The Pb_Bi defect (8-fold site) in Bi3O4Br in P4/mmm (on 1 of 12 sublattice sites) was studied in r²SCAN, where its total spin magnetic moment of the cell equals 1 μ_B and its largest single-site spin moment (m_max) equals 0.283 μ_B. Within optPBE-vdW, a (100)-oriented film of ZnCuMg4 (slab thickness of about 13 Å) is found to have an electron work function of 3.61 eV. Within r2SCAN+rVV10, NiLaO6I in P312 is found to have a magnetic moment of 0.22 Bohr magnetons per atom. The (100) surface of CrWB2 in I4_1md (slab thickness = 7.5 Å) was studied in GGA-PBEsol, where its surface energy per unit area equals 4.16 J m⁻². The (101) surface of Al4Zn4Mg5 in I4/m (slab thickness = 11.3 Å) was studied in r²SCAN, where its surface energy per unit area equals 0.90 J m⁻². Within vdW-DF3-opt2, the (100) surface of Cd4PbTe5 in Imm2 (slab thickness = 9.2 Å) is found to have a valence band maximum below the vacuum level of 5.17 eV. Within r2SCAN+D3(BJ), Hf4C3S in R-3m is found to have a near-Fermi-level density of states (DOS, window half-width ≈ 0.4 eV) of 0.302 states/eV per atom. The (010) surface of LiPoO2Br in P2_1/m (slab thickness = 4.1 Å) was studied in GGA-PBEsol, where its electron affinity equals 3.92 eV. The (11-20) surface of AuBa3 in R-3m (slab thickness = 9.2 Å) was studied in HSE, where its near-Fermi-level density of states (DOS, window half-width ≈ 0.2 eV) equals 1.111 states/eV per atom. The V_Sr (q = 0) defect in Cu4Sr2GeAs3 in P-4m2 (30-atom supercell) was studied in r2SCAN+SOC, where its near-Fermi-level density of states (DOS, window half-width ≈ 0.4 eV) equals 0.355 states/eV per atom. Within PET-MAD-S 1.6 (machine-learned potential), the (010) surface of LiP in P21/c (9.8 Å film) is found to have a surface energy per unit area of 0.76 J m⁻². Ti5Se4 in I4/m was studied in r2SCAN-L, where its near-Fermi-level density of states (DOS, window half-width ≈ 0.4 eV) equals 0.796 states/eV per atom. Within PBEsol+DMFT, AlCo2Ru in Fm-3m is found to have a largest lasting magnetic moment of any d shell in the paramagnetic regime of 1.000 μ_B, a largest unscreened (instantaneous) d-shell local moment of 1.612 μ_B and a quasi-particle mass in units of the bare band mass of 2.859. Within optB86b-vdW, P substituting for O in BNbO4 in F-43m (1 in 16) (remark: doubtful: it includes the strain energy of another functional's geometry) is found to have a ΔE_sub of 5.64 eV. Within BEEF-vdW, TaPt3Se6Te2 in P3m1 (remark: doubtful: it relaxed to a cell whose proportions differ from the given one's by over 8%) is found to have a near-Fermi-level density of states (DOS, window half-width ≈ 0.4 eV) of 0.359 states/eV per atom. Within HSE, the Na_Sb defect (site 2 of 2) in GeSb2Te4 in R3m (on 1 of 8 sublattice sites) is found to have a theoretical widest DOS gap near the Fermi level E_F of 0.434 eV and a theoretical HOMO-LUMO gap of 0.000 eV.